{"compound": "BiPt16Sb", "space_group": "C2/m", "method": "OFR2", "remark": "doubtful: it includes the strain energy of another functional's geometry", "ΔH_mix relative to Pt8Sb (I4/mmm) and Pt8Bi (I4/mmm) [meV/atom]": 0.871}